aluminum replacing a dangling-bond carbon atom back-bonded to three silicon atoms close to the interface of SiO₂ with the polar surfaces of 4H-SiC, 0.9 Å deep in 4H-SiC, interface 2, C-face (000-1) 4H-SiC/SiO₂
functional: TASK
remark: one site in one model; includes a wider rearrangement of the stack; its depth differs with its charge; the same calculation in HSE06 missed its lab check
E(+4/+2) − EV in terms of the 4H-SiC valence band edge: 0.39 eV
E(+2/+1) − EV in terms of the 4H-SiC valence band edge: 1.19 eV
E(+1/0) − EV in terms of the 4H-SiC valence band edge: 0.99 eV